Computed values

Q: What does r²SCAN give for a CrZrCN(11$\bar{2}$0) slab (R3m) (4.7 Å thick) (remark: not the ground state)?
A: The DOS near E$_F$ (about ±0.2 eV) is 0.350 states/eV per atom, the spin polarization ratio near the Fermi energy is -23.23 % and the max. atomic spin moment m$_s$ is 2.416 Bohr magnetons.

Q: What does GGA-PBEsol give for an ordered PtGe$_{0.5}$Sn$_{0.5}$(100) slab (Pmmn) (7.9 Å thick) (remark: doubtful)?
A: The DOS near E$_F$ (about ±0.2 eV) is 0.480 states/eV per atom.

Task: estimate the GGA-PBEsol result for a Mn$_3$Fe$_3$Co(11$\bar{2}$0) slab (R3m) (6.1 Å thick) (remark: not the ground state; doubtful).
Answer: DOS near E$_F$ (about ±0.2 eV) 1.237 states/eV per atom, spin polarization ratio near the Fermi energy -4.10 % and max. atomic spin moment m$_s$ 3.009 Bohr magnetons

Q: What does r²SCAN give for a LaIr$_2$Al$_2$(100) slab (P4/nmm) (10.7 Å thick) (remark: doubtful)?
A: The DOS near E$_F$ (about ±0.2 eV) is 0.576 states/eV per atom.

Task: estimate the HSE result for the (100) surface of RhPdAs (P4/nmm) (7.7 Å film).
Answer: DOS near E$_F$ (about ±0.2 eV) 0.333 states/eV per atom

Q: What does HISS give for Y$_2$Hf$_2$Ir$_3$ (R$\bar{3}$m)?
A: The DOS near E$_F$ (about ±0.2 eV) is 0.254 states/eV per atom.

Task: estimate the GGA-PBEsol result for a Ca$_2$ScPd$_3$(110) slab (P4/mmm) (9.5 Å thick).
Answer: DOS near E$_F$ (about ±0.2 eV) 0.449 states/eV per atom

Q: What does r²SCAN+SOC give for a V$_4$MoIr$_5$(110) slab (P4/mmm) (5.8 Å thick)?
A: The DOS near E$_F$ (about ±0.2 eV) is 1.109 states/eV per atom.

Task: estimate the r²SCAN result for a Si$_2$C(010) slab (P2/m) (7.7 Å thick).
Answer: DOS near E$_F$ (about ±0.2 eV) 0.265 states/eV per atom

Q: What does r²SCAN give for an Ag$_4$Zn$_5$Al(110) slab (P4/mmm) (5.9 Å thick) (remark: doubtful)?
A: The DOS near E$_F$ (about ±0.2 eV) is 0.336 states/eV per atom.

Task: estimate the DFT-LDA result for a CaLa$_2$Zn(001) slab (Immm) (12.3 Å thick).
Answer: DOS near E$_F$ (about ±0.2 eV) 1.408 states/eV per atom

Q: What does r²SCAN give for a Nb$_2$Pd(101) slab (I4/mcm) (4.0 Å thick)?
A: The DOS near E$_F$ (about ±0.2 eV) is 0.857 states/eV per atom.